Computed values

Crystal  Space group  Theory  Remark  Highest zone-center phonon frequency [cm⁻¹]
MnPd₅ intermetallic  Amm2  PET-OMat-S (machine-learned potential)  without LO-TO splitting  211